Crystal & Symmetry & Functional & Remark & Result \\
\hline
hexagonal lanthanum diiodide (LaI$_2$) & P6$_3$/mmc & r2SCAN+rVV10 & - & formation energy -1.65 eV atom⁻¹ \\
monoclinic BiF$_7$Lu$_2$O & Cm & hybrid DFT (HSE06) & - & cell volume per atom 14.4 Å3/atom \\
orthorhombic GeNa$_2$Pt & Cmcm & DFT (r2SCAN) & - & formation energy -0.30 eV atom⁻¹ \\
Rb2KYBr6 (rubidium potassium yttrium bromide) & P2_1/c & hybrid DFT (HSE06) & - & theoretical smallest direct band-gap energy E$_g$,dir 5.86 eV \\
monoclinic Fe$_3$F$_8$·2H$_2$O & C2/m & r2SCAN+U & the magnetic order is undecided & net magnetization 0.24 μ_B/atom \\
Zr5GaAl3 & P63/mcm & DFT (r2SCAN) & - & net magnetization 0.00 μ_B/atom \\
rhombohedral Cl$_9$Tl$_3$W$_2$ & R3m & r2SCAN+U & - & net magnetization 0.00 μ_B/atom \\
PtB & P63/mmc & DFT (r2SCAN) & - & bulk modulus B 275 GPa \\
orthorhombic Ga$_2$ZnZr$_2$ & Fdd2 & DFT (r2SCAN) & - & density ρ 7.20 g/cm^3; E$_{compound}$ − E$_{competing}$ phases 28 meV/atom; cohesive energy (E$_{coh}$) 4.30 eV atom⁻¹; density of states at the Fermi energy 0.61 per eV per atom \\
rhombohedral Hf$_6$LuSc$_2$ & R3m & DFT (r2SCAN) & the magnetic order is undecided & maximum local magnetic moment 0.31 μ_B; net magnetization 0.08 T; absolute value of the spin polarization at E$_F$ 17 %; energy of the lowest non-ferromagnetic order relative to the ferromagnetic state 0.0 meV per magnetic atom \\
triclinic O$_4$V$_3$ & P$\bar{1}$ & r2SCAN+U & - & net magnetization 0.00 μ_B/atom \\
TlCr3S5 & C2/m & DFT (r2SCAN) & - & density ρ 4.99 g/cm^3; E$_{compound}$ − E$_{competing}$ phases -13 meV/atom; cohesive energy (E$_{coh}$) 4.02 eV atom⁻¹ \\